Calculated properties

Formula, Case, Functional, Remark, Result
Mo(110)/monoclinic HfO₂(010)/Mo(110) with an excess of 5.6 O atoms nm⁻², "O vacancy (1.7 Å into the monoclinic HfO2(010) from the electrode's outer plane; nearest its centre are Hf at 2.0 Å, Mo at 2.1 Å and Mo at 2.2 Å) in a stack", PBEsol on r2SCAN geometries, atoms' shifts narrowly missed their lab check; one small model of the interface, initial-state Hf 4f binding-energy shift caused by the defect (one atom 2.0 Å from the defect's centre) 0.09 eV; initial-state Mo 3d binding-energy shift caused by the defect (one atom 2.1 Å from the defect's centre) -0.28 eV; initial-state Mo 3d binding-energy shift caused by the defect (one atom 2.2 Å from the defect's centre) -0.33 eV; initial-state Hf 4f binding-energy shift caused by the defect (one atom 2.2 Å from the defect's centre) -0.04 eV; initial-state O 1s binding-energy shift caused by the defect (one atom 2.2 Å from the defect's centre) 0.16 eV; initial-state O 1s binding-energy shift caused by the defect (one atom 2.3 Å from the defect's centre) 0.33 eV
all-amorphous HfO₂-on-In₂O₃ stack, "O vacancy with added N (charge +5; 1.6 Å into the amorphous In2O3 from the interface; nearest its centre are N at 0.0 Å, O at 1.2 Å and O at 1.2 Å) in a stack", PBEsol on HSE06 geometries, atoms' shifts narrowly missed their lab check; one small model of the interface; includes a wider rearrangement of the stack; atoms move off their sites, "initial-state Hf 4f binding-energy shift caused by the defect (one atom 3.4 Å from the defect's centre, the lower in value of 2 sorts there) -0.01 eV; initial-state Hf 4f binding-energy shift caused by the defect (one atom 3.4 Å from the defect's centre, the higher in value of 2 sorts there) 0.91 eV; initial-state In 3d binding-energy shift caused by the defect (one atom 3.4 Å from the defect's centre) 0.90 eV; initial-state In 3d binding-energy shift caused by the defect (one atom 3.5 Å from the defect's centre) 0.98 eV"